Computed values

Task: estimate the r²SCAN result for Mg2Pt5Zr in I4/mmm, #139.
Answer: electrons per atom (filled shells, Zr 4d) 2.9, band centre from the Fermi level (filled shells, Zr 4d) -3.53 eV, electrons per atom (filled shells, Pt 5d) 9.1 and band centre from the Fermi level (filled shells, Pt 5d) -3.36 eV

Q: What does r²SCAN give for S5Ta3 in P1, #1?
A: The electrons per atom (filled shells, Ta 5d) is 4.0, the electrons per atom (filled shells, S 3p) is 4.4 and the band centre from the Fermi level (filled shells, S 3p) is -4.79 eV.

Task: estimate the r²SCAN result for Co7La12Zr in R-3, #148.
Answer: electrons per atom (filled shells, Co 3d) 7.9 and band centre from the Fermi level (filled shells, Co 3d) -1.66 eV

Task: estimate the r²SCAN result for NbRhZn2 in F-43m.
Answer: electrons per atom (filled shells, Nb 4d) 4.8, band centre from the Fermi level (filled shells, Nb 4d) -2.29 eV, electrons per atom (filled shells, Rh 4d) 8.4, band centre from the Fermi level (filled shells, Rh 4d) -2.82 eV, electrons per atom (filled shells, Zn 3d) 9.9 and band centre from the Fermi level (filled shells, Zn 3d) -7.35 eV

Task: estimate the r²SCAN result for NPtTiZr2 in P4/mmm, #123.
Answer: electrons per atom (filled shells, Zr 4d) 2.9, band centre from the Fermi level (filled shells, Zr 4d) -2.49 eV, electrons per atom (filled shells, Ti 3d) 2.7, band centre from the Fermi level (filled shells, Ti 3d) -1.84 eV, electrons per atom (filled shells, Pt 5d) 8.9 and band centre from the Fermi level (filled shells, Pt 5d) -3.46 eV

Q: What does r²SCAN give for GaPd3Pt12 in P4/mmm, #123?
A: The electrons per atom (filled shells, Ga 4p) is 2.2 and the band centre from the Fermi level (filled shells, Ga 4p) is -5.09 eV.

Task: estimate the r²SCAN result for Co5SbSc12 in Immm, #71.
Answer: electrons per atom (filled shells, Sc 3d) 1.9, band centre from the Fermi level (filled shells, Sc 3d) -1.50 eV, electrons per atom (filled shells, Co 3d) 8.0, band centre from the Fermi level (filled shells, Co 3d) -1.91 eV, electrons per atom (filled shells, Sb 5s) 1.6 and band centre from the Fermi level (filled shells, Sb 5s) -10.20 eV

Q: What does r2SCAN+rVV10 give for Sr6Bi2PI3 in C2/m?
A: The electrons per atom (filled shells, Bi 6s) is 1.8, the band centre from the valence band top (filled shells, Bi 6s) is -9.28 eV, the electrons per atom (filled shells, Bi 6p) is 5.0, the band centre from the valence band top (filled shells, Bi 6p) is -0.61 eV, the electrons per atom (filled shells, P 3p) is 5.0 and the band centre from the valence band top (filled shells, P 3p) is -1.14 eV.